First-principles data

Task: estimate the HSE06 on r²SCAN geometries result for an In atom (bonded to 6 O at 2.09 to 2.34 Å) in amorphous InGaZnO4 (defect-free, quenched sample 6) (remark: such values missed their lab check, which had only other elements; a learned potential made the glass).
Answer: nuclear quadrupole interaction constant C_Q(¹¹⁵In) -190 MHz

Task: estimate the HSE06 on r²SCAN geometries result for an In atom (bonded to 5 O; to 6 O without the defect; 2.83 Å from the defect) at interstitial H (charge -1; as a hydroxyl; nearest metals Zn at 2.7 Å, In at 2.8 Å, In at 2.8 Å, In at 2.8 Å and Zn at 2.9 Å) in non-crystalline In–Ga–Zn oxide with [In]:[Ga]:[Zn] = 5:1:3 (remark: such values missed their lab check, which had only other elements; a learned potential made the glass; it may ionize in a larger cell; metals trap two of the electrons, and in HSE06 such forms are almost never as stable as charge +1; includes a lasting rearrangement of the glass).
Answer: nuclear quadrupole interaction constant C_Q(¹¹⁵In) 198 MHz